Compound, Space group, System, Theory, Energy difference ΔE with respect to the unstrained lattice [meV/atom], ⟨σ∥⟩ (tension positive) [GPa]
monoclinic scandium niobate, "C2/m, #12", +2.4% isotropic strain within the (001) plane, GGA-PBEsol, 16.06, 7.491